One Ar atom in amorphous ZrSiO4 (at one cell's lowest site, centred 2.42 Å from the nearest atom of the undisturbed glass, closest contact Ar to O 2.74 Å) was studied in r2SCAN on r2SCAN+rVV10 geometries (remark: not checked against measurements; a learned potential made the glass), where its dissolution energy (referenced to the free gas, negative if favorable) equals 0.55 eV.
Cu at the coincidence boundary between Ir (111) and Ti (0001) (solute coverage 1 atom per 1.02 nm², 16:13 coincidence cell, 13.9° rotation, Ti strained 2.7% and 2.7%) was studied in PBEsol (remark: not checked against measurements; an idealized interface, with no sites tried inside the Ti; the interface's composition is only metastable; a lower structure may exist), where its segregation energy at the most stable site, relative to a substitutional site in bulk Ir (negative = favorable segregation) equals -0.29 eV.
Within PBEsol, the band of the bend of CH bonded to two C (mixed with the skeletal bend at C bonded to two C and Si; the 8th highest in wavenumber of 9 such; one mode per cell) at the reacting site after the step Si-H* + SiPh(OMe)3 → Si-SiPh(OMe)2* + MeOH on Si(100)-(2×1):H with one H bonded to each Si of every dimer (in-plane cell area of 1.2 nm²) (remark: not checked against measurements; the product may have lower forms) is found to have an IIR per cell (E ⊥ surface) of 1.4 km/mol.
The reaction O-Sb(NMe2)2* + H2S → O-Sb(NMe2)(SH)* + HNMe2 (co-reactant's ligand exchange; following O-H* + Sb(NMe2)3 → O-Sb(NMe2)2* + HNMe2; the grafted Sb is bonded to one O of the surface) on α-cristobalite SiO2(101) with 4.9 single silanols per nm² (1.63 nm² cell) was studied in transition-state theory on rev-vdW-DF2//r2SCAN+rVV10 (remark: r2SCAN+rVV10 missed its lab check on barriers), where its log₁₀ of the first-order rate constant for reaction from the adsorbed state, in s⁻¹, at 300 °C equals 9.5 and its log₁₀ of the first-order rate constant for reaction from the adsorbed state, in s⁻¹, at 400 °C equals 9.8.
An O atom (bonded to 2 Ga and 1 Zn; 2.76 Å from the defect) at an O vacancy (charge +2; the missing O was bonded to 3 Ga and 1 Zn; nearest metals Zn at 2.3 Å, Ga at 2.4 Å, Ga at 2.5 Å, Ga at 2.6 Å and Ga at 3.2 Å) in amorphous Ga-Zn mixed oxide with a molar Ga-to-Zn ratio of 5:1 was studied in r²SCAN (remark: not checked against measurements; a learned potential made the glass; includes a lasting rearrangement of the glass; without the cell's charged background, about 0.2 eV higher per unit of positive charge; with the core hole its sign may differ), where its initial-state contribution to the O 1s binding energy shift from the average over O atoms in the defect-free film equals -0.02 eV and its initial-state contribution to the O 1s binding energy shift, referenced to the same atom with no defect present equals 0.17 eV.
Within rev-vdW-DF2, an ordered monolayer of the silanetriol C6H7F9O3Si (O-H* + R-Si(OH)3 → O-Si(OH)2R* + H2O, R = 1H,1H,2H,2H-perfluorohexyl) on hydroxylated α-Al₂O₃(0001) (15.3 bridging OH/nm²) (molecular coverage 2.56 nm⁻², 1 per periodic cell) (remark: this kind of calculation missed its lab check; the silanes aren't cross-linked) is found to have an adlayer thickness from the outermost atom of the uncoated surface to that of the adsorbates, disregarding hydrogen of 8.4 Å.
An O atom (bonded to 3 Ti at 1.99 to 2.36 Å and 1 Hf at 2.10 Å; 2.2 Å from the defect's centre; 1.2 Å outside the electrode's outer plane that the polarization points towards) at interstitial F (2.4 Å into the orthorhombic Hf0.5Zr0.5O2 from the electrode's outer plane that the polarization points towards) in a stack of orthorhombic Hf₀.₅Zr₀.₅O₂ capacitor with TiN(111) electrodes and an excess of 5.6 oxygen atoms per nm² was studied in PBEsol ΔSCF on r2SCAN geometries (remark: atoms' shifts narrowly missed their lab check; one small model of the interface; the oxide has a head-to-head domain wall), where its O 1s CLS vs. the same atom with the defect absent equals -0.66 eV, its O 1s core-level shift in the initial-state approximation, with respect to the same atom in the absence of the defect equals -0.64 eV and its screening part of the defect-induced O 1s core-level shift (same atom, with vs. without the defect) equals -0.02 eV.
Within transition-state theory on r2SCAN+rVV10, the reaction Al(CH3)2* → AlCH3* + CH3* (decomposition of an adsorbed fragment; the group's CH3 moves to a surface Ge atom that is three or more bonds from its site, and its Al atom bonds to a surface Ge atom that is bonded to its site) at neighbouring atoms of two dimers in one row (Ge-Al(CH3)2 and Ge-CH3) on otherwise clean Ge(001)-2×1 (2.56 nm² cell) (remark: this method missed its lab check on barriers; a higher saddle may lie on the way; may be too high, as neighbouring dimers tilt alike at a saddle; the surface rearranged as it relaxed) is found to have a decadic logarithm of the kinetic constant in 1/s for an intermediate crossing the barrier at 300 °C of 6.9, a decadic logarithm of the kinetic constant in 1/s for an intermediate crossing the barrier at 400 °C of 7.8 and a decadic logarithm of the kinetic constant in 1/s for an intermediate crossing the barrier at 500 °C of 8.5.
Within dielectric-dependent r2SCAN hybrid on r2SCAN geometries, Ge substituting for In at the P core of a 30° Shockley partial in indium(III) phosphide (space group F-43m) (Burgers vector 1/6⟨112⟩, line along ⟨110⟩, glide plane (111), core structure: glide set, with its core atoms paired along the line, one defect per 16.7 Å of line) (remark: the same calculation in r2SCAN missed its lab check in Si; includes the potential of a charged line, which depends on the cell) is found to have a defect–dislocation interaction energy at defect charge q = +1, with attraction counted as positive of 0.18 eV.
the gas-phase dissociation LaCl2(NMe2)⁺ → LaCl2 + NMe2⁺ (rearranged) was studied in ωB97M-V//ωB97X-D3(BJ) (remark: not checked against measurements), where its 0 K dissociation energy equals 1.94 eV.
Within r2SCAN-D4/SMD//B3LYP-D4, H₂O₂/HCl oxidation of the Ge-Ge bond in GeH(GeH₃)₂-GeH₃, a cluster model of germanium, in water (3 extra explicit H2O, preassociated etchant at 1 mol/L, concerted oxidation) (remark: this method missed its lab check; ωB97M-V's barriers for Ge and SiGe are far above those from measured etch rates) is found to have a Gibbs free energy barrier at 25 °C (largest rise from the reactants or any preceding minimum) of 95.7 kJ mol⁻¹ and a log10 k (Eyring, per bond, k in s⁻¹, 25 °C, 1 M preassociated etchant) of -4.0.
the gas-phase addition W((CH3)3CN)2(N(CH3)2)2 + CH3OH → W((CH3)3CNH)((CH3)3CN)(N(CH3)2)2(CH3O) was studied in ωB97M-V//ωB97X-D3(BJ), where its κ_Eck at 100 °C for the highest-lying TS equals 3, its κ_Eck at 200 °C for the highest-lying TS equals 1.9, its κ_Eck at 300 °C for the highest-lying TS equals 1.6 and its κ_Eck at 400 °C for the highest-lying TS equals 1.4.